Formula, Method, Average volume per atom [Å³ per atom]
γ-indium monoselenide, PET-OMAD-S+D3(BJ) (machine-learned potential), 27.3